Calculated properties

tetragonal BaY4Al5 (P4/mmm) | r2SCAN | unscreened plasma energy of free electrons: 3.33 eV | least unscreened plasma energy over polarisations: 1.98 eV | lowest plasmon: 12.33 eV | plasmonic quality −ε1/ε2 at 633 nm: 0.09 | sunlight absorbed by an opaque piece: 42 % | daylight through a 10 nm film: 19 %
tetragonal TbNi2B2C (I4/mmm) | r2SCAN | unscreened plasma energy of free electrons: 4.73 eV | least unscreened plasma energy over polarisations: 4.22 eV | lowest plasmon: 16.22 eV | sunlight absorbed by an opaque piece: 45 % | daylight through a 10 nm film: 25 % | width of hyperbolic range: 0.00 eV
SrRh4Sb2 (P42/mnm) | r2SCAN | unscreened plasma energy of free electrons: 3.56 eV | least unscreened plasma energy over polarisations: 2.50 eV | lowest plasmon: 14.13 eV | plasmonic quality −ε1/ε2 at 633 nm: 0.31 | sunlight absorbed by an opaque piece: 39 % | daylight through a 10 nm film: 23 %
cubic ScHfCoRh (F-43m) | r2SCAN | unscreened plasma energy of free electrons: 4.35 eV | lowest plasmon: 13.26 eV | sunlight absorbed by an opaque piece: 49 % | daylight through a 10 nm film: 28 % | mean interband ε2 from 800 to 2500 nm: 21
monoclinic La8Ag2Al (C2/m) | r2SCAN | unscreened plasma energy of free electrons: 2.48 eV | least unscreened plasma energy over polarisations: 2.26 eV | lowest plasmon: 10.83 eV | plasmonic quality −ε1/ε2 at 633 nm: 0.53 | sunlight absorbed by an opaque piece: 33 % | daylight through a 10 nm film: 23 %
orthorhombic Ca4AuGe3 (Pmm2) | r2SCAN | unscreened plasma energy of free electrons: 2.41 eV | least unscreened plasma energy over polarisations: 1.15 eV | lowest plasmon: 12.22 eV | sunlight absorbed by an opaque piece: 56 % | daylight through a 10 nm film: 32 % | width of hyperbolic range: 0.22 eV
orthorhombic Nb3Ag (Cmmm) | r2SCAN | unscreened plasma energy of free electrons: 5.69 eV | least unscreened plasma energy over polarisations: 4.20 eV | lowest plasmon: 11.69 eV | plasmonic quality −ε1/ε2 at 633 nm: 0.36 | sunlight absorbed by an opaque piece: 32 % | daylight through a 10 nm film: 18 %
tetragonal Sc2ZnGe2 (P4/mbm) | r2SCAN | unscreened plasma energy of free electrons: 3.12 eV | least unscreened plasma energy over polarisations: 3.06 eV | lowest plasmon: 15.91 eV | sunlight absorbed by an opaque piece: 49 % | daylight through a 10 nm film: 22 % | width of hyperbolic range: 0.00 eV
rhombohedral La8Ge3Te4S (R-3m) | r²SCAN+rVV10 | unscreened plasma energy of free electrons: 2.90 eV | least unscreened plasma energy over polarisations: 2.76 eV | lowest plasmon: 0.80 eV | width of clear window above plasmon: 0.00 eV | sunlight absorbed by an opaque piece: 66 % | daylight through a 10 nm film: 49 %
tetragonal CrCoRu2 (P4/mmm) | r2SCAN | unscreened plasma energy of free electrons: 6.17 eV | least unscreened plasma energy over polarisations: 5.47 eV | lowest plasmon: 9.83 eV | plasmonic quality −ε1/ε2 at 633 nm: 0.09 | sunlight absorbed by an opaque piece: 30 % | daylight through a 10 nm film: 10 %
La3CoGa10 (Pmmm) | r2SCAN | unscreened plasma energy of free electrons: 3.13 eV | least unscreened plasma energy over polarisations: 1.89 eV | lowest plasmon: 13.74 eV | sunlight absorbed by an opaque piece: 45 % | daylight through a 10 nm film: 20 % | width of hyperbolic range: 0.00 eV
In3Ga (Pmmn) | r2SCAN | unscreened plasma energy of free electrons: 7.49 eV | least unscreened plasma energy over polarisations: 6.59 eV | lowest plasmon: 11.52 eV | plasmonic quality −ε1/ε2 at 633 nm: 1.7 | sunlight absorbed by an opaque piece: 14 % | daylight through a 10 nm film: 12 %
cubic FeNiRhCu (F-43m) | r2SCAN | unscreened plasma energy of free electrons: 4.73 eV | plasmonic quality −ε1/ε2 at 633 nm: 0.01 | sunlight absorbed by an opaque piece: 36 % | daylight through a 10 nm film: 12 % | mean interband ε2 from 800 to 2500 nm: 40
orthorhombic Ba2CuAg (Pmc21) | r2SCAN | unscreened plasma energy of free electrons: 2.44 eV | least unscreened plasma energy over polarisations: 2.22 eV | lowest plasmon: 5.42 eV | plasmonic quality −ε1/ε2 at 633 nm: 0.61 | sunlight absorbed by an opaque piece: 42 % | daylight through a 10 nm film: 43 %
tetragonal Y2Ni3P4 (P-4m2) | r2SCAN | unscreened plasma energy of free electrons: 3.50 eV | least unscreened plasma energy over polarisations: 2.81 eV | lowest plasmon: 18.60 eV | sunlight absorbed by an opaque piece: 50 % | daylight through a 10 nm film: 33 % | width of hyperbolic range: 0.00 eV
tetragonal BaMg2Tl2 (I4/mmm) | r2SCAN | unscreened plasma energy of free electrons: 4.41 eV | least unscreened plasma energy over polarisations: 4.27 eV | lowest plasmon: 9.87 eV | plasmonic quality −ε1/ε2 at 633 nm: 0.49 | sunlight absorbed by an opaque piece: 42 % | daylight through a 10 nm film: 31 %
orthorhombic La2GeSi (Amm2) | r2SCAN | unscreened plasma energy of free electrons: 2.91 eV | least unscreened plasma energy over polarisations: 2.50 eV | lowest plasmon: 13.22 eV | sunlight absorbed by an opaque piece: 52 % | daylight through a 10 nm film: 30 % | width of hyperbolic range: 0.00 eV
tetragonal UFe2P2 (I4/mmm) | r2SCAN | unscreened plasma energy of free electrons: 3.53 eV | least unscreened plasma energy over polarisations: 3.29 eV | lowest plasmon: 18.47 eV | sunlight absorbed by an opaque piece: 48 % | daylight through a 10 nm film: 27 % | width of hyperbolic range: 0.00 eV
tetragonal Dy2Pd2In (P4/mbm) | r2SCAN | unscreened plasma energy of free electrons: 3.82 eV | least unscreened plasma energy over polarisations: 3.48 eV | lowest plasmon: 12.80 eV | plasmonic quality −ε1/ε2 at 633 nm: 0.15 | sunlight absorbed by an opaque piece: 40 % | daylight through a 10 nm film: 32 %
full-Heusler Co2ZrGa (Fm-3m) | r2SCAN | unscreened plasma energy of free electrons: 3.85 eV | lowest plasmon: 15.83 eV | sunlight absorbed by an opaque piece: 50 % | daylight through a 10 nm film: 24 % | mean interband ε2 from 800 to 2500 nm: 15
orthorhombic Ba2Ag3P4 (Ibam) | r2SCAN | unscreened plasma energy of free electrons: 2.97 eV | least unscreened plasma energy over polarisations: 2.56 eV | lowest plasmon: 0.89 eV | width of clear window above plasmon: 0.00 eV | sunlight absorbed by an opaque piece: 66 % | daylight through a 10 nm film: 41 %
YSc5Rh4 (P4/mmm) | r2SCAN | unscreened plasma energy of free electrons: 3.36 eV | least unscreened plasma energy over polarisations: 3.08 eV | lowest plasmon: 11.36 eV | plasmonic quality −ε1/ε2 at 633 nm: 0.34 | sunlight absorbed by an opaque piece: 42 % | daylight through a 10 nm film: 42 %
hexagonal Y3Ir2AuIn3 (P-62m) | r2SCAN | unscreened plasma energy of free electrons: 3.98 eV | least unscreened plasma energy over polarisations: 3.21 eV | lowest plasmon: 12.48 eV | sunlight absorbed by an opaque piece: 43 % | daylight through a 10 nm film: 25 % | width of hyperbolic range: 0.00 eV
BaSrIn2 (Fm-3m) | r2SCAN | unscreened plasma energy of free electrons: 4.22 eV | lowest plasmon: 9.52 eV | plasmonic quality −ε1/ε2 at 633 nm: 0.39 | sunlight absorbed by an opaque piece: 35 % | daylight through a 10 nm film: 31 % | mean interband ε2 from 800 to 2500 nm: 21